Crystal & Space group & Case & Theory & Remark & Result \\
\hline
Ga2 In6 Se7 Te1 & - & isolated sheet & HISS & doubtful & CBM depth below vacuum 3.95 eV \\
U2Fe2Sn & P4/mbm & (100) surface, 10.8 Å film & DFT-LDA & - & WF 3.71 eV \\
Hf2ZrCrN4 & Pmmm & - & HISS & - & calculated band gap 0.00 eV \\
HfNiSi & R-3m & (10-11) surface, 7.0 Å film & r²SCAN & - & surface energy γ 2.11 J/m2 \\
S3 Se3 Te2 Zn8 & P3m1, trigonal & - & r²SCAN & - & lattice constant a 4.013 Å; lattice constant c 26.30 Å \\
Ag2 Al5 Cu5 & P3m1, trigonal & Au substitutional on Ag (Au$_{\mathrm{Ag}}$) (next to 9 Ag and 3 Cu), 1/8 substitution & r²SCAN & - & lattice constant a 2.787 Å; lattice constant c 25.34 Å; ⟨d⟩ from the doped site to its 12 NNs 2.813 Å; volume change per atom 0.100 % \\
uranium oxyselenide & P4/nmm, tetragonal & (100) slab, 7.6-Å-thick slab & MS0 & doubtful & DOS within ~0.2 eV of E$_F$ 0.736 states/eV per atom; DOS spin polarization near E$_F$ 100 % \\
rock-salt magnesium oxide & - & Au substitutional on Mg (Au$_{\mathrm{Mg}}$), 1/16 substitution & LAK & - & total spin magnetic moment of the cell 1 μB; maximum local spin moment 0.542 μB \\